Simulation summary

LDA predicts that TlTcO4 in I41/a has an elastic constant C13 of 31.13 GPa, an elastic constant C33 of 47.98 GPa, an elastic constant C44 of 15.45 GPa, a Poisson's ratio (Hill average) of 0.364, a longitudinal speed of sound in a polycrystal of 2.938 km/s and a transverse speed of sound in a polycrystal of 1.358 km/s.

PBE+D3 predicts that BiLuO3 in P3m1 has an elastic constant C13 of 99.19 GPa, an elastic constant C33 of 152.0 GPa, an elastic constant C44 of 57.86 GPa, a Poisson's ratio (Hill average) of 0.407, a longitudinal speed of sound in a polycrystal of 4.054 km/s and a transverse speed of sound in a polycrystal of 1.606 km/s.

PBE predicts that TlAl2P3 in I-4m2 has an elastic constant C13 of 52.12 GPa, an elastic constant C33 of 100.2 GPa, an elastic constant C44 of 48.92 GPa, a Poisson's ratio (Hill average) of 0.269, a longitudinal speed of sound in a polycrystal of 5.344 km/s and a transverse speed of sound in a polycrystal of 3.005 km/s.

r2SCAN gives SnSi5C6 in P3m1 an elastic constant C13 of 57.10 GPa, an elastic constant C33 of 523.7 GPa and an elastic constant C44 of 142.4 GPa.

PBEsol predicts that LaBiAl2O6 in P-3m1 has an elastic constant C13 of 145.3 GPa, an elastic constant C33 of 251.9 GPa, an elastic constant C44 of 106.3 GPa and a Poisson's ratio (Hill average) of 0.399.

PBEsol gives ordered Ti0.5Zr0.5N in P4/mmm an elastic constant C13 of 116.9 GPa, an elastic constant C33 of 609.2 GPa, an elastic constant C44 of 140.7 GPa, a Poisson's ratio (Hill average) of 0.236, a longitudinal speed of sound in a polycrystal of 8.888 km/s and a transverse speed of sound in a polycrystal of 5.223 km/s.

PBEsol gives InScN2 in R3m an elastic constant C13 of 90.25 GPa, an elastic constant C33 of 228.1 GPa, an elastic constant C44 of 35.13 GPa, a Poisson's ratio (Hill average) of 0.354, a longitudinal speed of sound in a polycrystal of 6.209 km/s and a transverse speed of sound in a polycrystal of 2.953 km/s.

PBE predicts that ordered Sn0.2Si0.8C in P3m1 has an elastic constant C13 of 54.47 GPa, an elastic constant C33 of 476.3 GPa and an elastic constant C44 of 121.8 GPa.